With r2SCAN+SOC, we obtain for Hf5W (space group Cmmm) a V/N of 21.1 Å³/atom.
With MACE-MPA-0 (machine-learned potential), we obtain for KBr₂ (space group C2/m, monoclinic) a V/N of 44.6 Å³/atom.
With DFT-PBEsol, we obtain for Sn₂CaTe₃ (space group Immm, orthorhombic) a V/N of 31.4 Å³/atom.
Calculations on Ti2N2Se (space group C2/m) with DFT-PBEsol yield a V/N of 12.6 Å³/atom.
Calculations on Ni₂Pt₃Ir₅ (space group Cm, monoclinic) with DFT-PBEsol yield a V/N of 13.7 Å³/atom.
With rVV10, we obtain for Cd₄IBr₇ (space group Pm, monoclinic) (remark: doubtful: it relaxed to a cell whose proportions differ from the given one's by over 8%) a V/N of 30.4 Å³/atom.
Calculations on Cu₅AgPt₄ (space group P4/mmm, tetragonal) with DFT-r2SCAN yield a V/N of 13.6 Å³/atom.
Calculations on Hg₆TeSSe₄ (space group Cm, monoclinic) with DFT-HSE06 yield a V/N of 29.9 Å³/atom.